Simulation summary

| Formula | Symmetry | Case | Theory | Result |
|---|---|---|---|---|
| silicon | Fd-3m | ordered Ge-for-Si substitution (1 per 8 Si sites), charge-neutral Si7Ge cell with P-43m symmetry, sheared on the (111) plane in the [11-2] direction, remaining stresses relaxed to zero | GGA-PBEsol | true stress in shear at 1.4% strain 0.72 GPa; true stress in shear at 3.5% strain 1.73 GPa; true stress in shear at 7% strain 3.21 GPa; true stress in shear at 10.5% strain 4.36 GPa; true stress in shear at 14% strain 5.24 GPa; true stress in shear at 17.5% strain 5.81 GPa |
| aluminum nitride | P63mc | wurtzite, (0001)[1-100] shear at a fixed hydrostatic pressure of 4 GPa, other stress components relaxed, stress and strain relative to the hydrostatic state | r²SCAN | true stress in shear at 21% strain 19.8 GPa; true stress in shear at 24.5% strain 21.1 GPa; true stress in shear at 28% strain 21.5 GPa; true stress in shear at 31.5% strain 21.1 GPa |